Q: What does AM05 give for VMnFeSn [F-43m] (on the lattice of TaMnFeSn)?
A: The mean density of states in a window of roughly ±0.2 eV centred on E_F is 0.344 states/eV per atom, the average v_F is 1.812 10⁵ m/s and the highest spin magnetic moment among all atomic sites is 0.001 μ_B.

Q: What does rSCAN give for PtCdAgZn [P4mm] (on the lattice of PtAuAgZn)?
A: The mean density of states in a window of roughly ±0.2 eV centred on E_F is 0.291 states/eV per atom.